Simulation summary

Calculations on La2Au in Pnma with r2SCAN meta-GGA yield a Bader volume averaged over La sites of 27.0 Å³ and a Bader volume averaged over Au sites of 37.9 Å³.

With r2SCAN+rVV10, we obtain for Ba4Se2IBr in P2/m an ε″ (interband, 3 eV) of 0.29 and an ε″ (interband, 5 eV) of 3.0.

Calculations on GaAu3Sc4 in R-3m with r2SCAN meta-GGA yield a reflectivity (450 nm) of 43 %, a reflectivity (550 nm) of 41 %, a reflectivity (633 nm) of 41 % and a reflectivity (650 nm) of 41 %.

Calculations on BaGeSi in Pmmm with r2SCAN meta-GGA yield a plasma frequency of 3.43 eV, an rms Fermi velocity ⟨v_F²⟩^(1/2) of 6.07 ×10⁵ m/s, a ρ·λ of 26.5 ×10⁻¹⁶ Ω m², a smallest intraband plasma frequency of 2.52 eV, a ħω_p (max) of 4.01 eV and a figure of merit ρλ along the optimal transport axis of 18.9 ×10⁻¹⁶ Ω m².

With r2SCAN+SOC, we obtain for RhRuV2 in C2/m a magnetocrystalline anisotropy K of 0.020 MJ/m³ and a magnetocrystalline anisotropy energy of 0.0034 meV per magnetic atom.

With r2SCAN meta-GGA, we obtain for AgPd6Cr in P4/mmm a principal EFG component V_zz at the Cr site of 1.52 ×10²¹ V/m², a quadrupole asymmetry parameter for chromium of 0.00, a magnitude of the Cr quadrupole coupling constant of 5.52 MHz, a highest-frequency Cr NQR line of 2.76 MHz, a principal EFG component V_zz at the Ag site of 0.94 ×10²¹ V/m² and a quadrupole asymmetry parameter for silver of 0.00.

With r2SCAN+rVV10, we obtain for Ta7S12 in C2/m a formation enthalpy of -1.24 eV/atom.

Calculations on RbHfTiN3 in Cmcm with r2SCAN meta-GGA yield an electron DOS mass m_de of 0.80 m_e, a conduction band effective density of states N_c at 300 K of 1.8e+19 cm^-3, an energy offset of the second conduction band from the first of 0.98 eV, an effective mass of holes of 0.70 m_e, a hole DOS effective mass of 2.0 m_e and an effective density of states in the valence band at 300 K of 7e+19 cm^-3.

With r2SCAN+rVV10, we obtain for Ag3ScBa2Sb4 in P-4m2 an Ag–Sb nearest-neighbor distance of 2.77 angstrom, a Sc–Sb nearest-neighbor distance of 2.91 angstrom and a Ba–Sb nearest-neighbor distance of 3.62 angstrom.

Calculations on Zn9Hf2Y in R-3m with r2SCAN meta-GGA yield an Y 4d PDOS per atom integrated over occupied states of 2.9, a mean energy of the filled yttrium 4d states measured from the Fermi level of -2.20 eV, a Hf 5d PDOS per atom integrated over occupied states of 3.6, a mean energy of the filled hafnium 5d states measured from the Fermi level of -1.77 eV, a Zn 3d PDOS per atom integrated over occupied states of 9.9 and a mean energy of the filled zinc 3d states measured from the Fermi level of -7.56 eV.

With r2SCAN+U+rVV10, we obtain for ZnMn3O10 in P-1 a second-order elastic constant C24 of -1.2 GPa, a second-order elastic constant C25 of 1.7 GPa, a second-order elastic constant C26 of -0.6 GPa, a second-order elastic constant C34 of -0.2 GPa, a second-order elastic constant C35 of 1.0 GPa and a second-order elastic constant C36 of 0.8 GPa.

Calculations on SnPt2Pu2 in P4/mbm with r2SCAN meta-GGA yield a 6d-projected local density of states at the Fermi level per eV per plutonium atom of 0.49, a 5f-projected local density of states at the Fermi level per eV per plutonium atom of 1.93, a 5d-projected local density of states at the Fermi level per eV per platinum atom of 0.16, a 5s-projected local density of states at the Fermi level per eV per tin atom of 0.034 and a 5p-projected local density of states at the Fermi level per eV per tin atom of 0.38.

With r2SCAN meta-GGA, we obtain for Ca2Zn4GeSi3 in P-4m2 a CIELAB lightness L* of 75, a CIELAB red-green coordinate a* of 1, a CIELAB b* of -7 and a chroma C* of 7.

Calculations on Pt4YGe12 in Im-3 with r2SCAN meta-GGA yield an ε″ (interband, 3 eV) of 20 and an ε″ (interband, 5 eV) of 8.9.

With r2SCAN meta-GGA, we obtain for MnPd2Pt5 in I4/mmm a magnitude of the Pd quadrupole coupling constant of 2.14 MHz and a highest-frequency Pd NQR line of 0.641 MHz.

Calculations on Ga8Zn3 in Pm-3m with r2SCAN meta-GGA yield a shear modulus of 28.2 GPa, a Young's modulus E of 73.9 GPa, a Poisson's ratio (μ) of 0.31, a density of 6.30 g/cm3, a bulk modulus of 65.1 GPa and an elastic anisotropy (universal index) of 0.02.

With r2SCAN+rVV10, we obtain for Sn2PuNaCl8 in P-1 an effective mass of electrons in the [1−10] direction of 5.6 m_e.

Calculations on TbIrSi in Pnma with r2SCAN meta-GGA yield a product of resistivity and electron mean free path along the least favourable axis of 31.6 ×10⁻¹⁶ Ω m².

With r2SCAN meta-GGA, we obtain for AuPdNi in P4/nmm a DOS(E_F) of 0.54 per eV per atom.

With r2SCAN meta-GGA, we obtain for AuRh2S4 in Fd-3m a second-order elastic constant C11 of 153 GPa, a second-order elastic constant C12 of 106 GPa and a second-order elastic constant C44 of 20.0 GPa.

Calculations on Bi2La4O in I4/mmm with r2SCAN+rVV10 yield an unscreened plasma energy of the conduction electrons of 2.76 eV, a smallest principal value of unscreened ħω_p of 2.05 eV, a lowest plasmon frequency of 8.92 eV, a solar absorptance at zero transmittance of 57 %, a daylight transmittance of a 10 nm film of 43 % and a hyperbolic spectral bandwidth Δ(ħω) of 0.00 eV.

With r2SCAN meta-GGA, we obtain for AgPd3 in Cmmm a real part of the dielectric constant at a wavelength of 633 nm of -11 and an imaginary dielectric function ε_2(633 nm) of 16.

Calculations on NiTb7I12 in R-3 with r2SCAN+rVV10 yield an average partial charge on terbium by Bader partitioning of 1.59 e, an average partial charge on nickel by Bader partitioning of -2.71 e and an average partial charge on iodine by Bader partitioning of -0.70 e.

Calculations on Rb2CaZn2O4 in C2/m with r2SCAN meta-GGA yield a magnitude of the Ca quadrupole coupling constant of 6.46 MHz, a highest-frequency Ca NQR line of 1.37 MHz, a principal EFG component V_zz at the Zn site of 6.31 ×10²¹ V/m², a quadrupole asymmetry parameter for zinc of 0.93, a magnitude of the Zn quadrupole coupling constant of 18.6 MHz and a highest-frequency Zn NQR line of 4.98 MHz.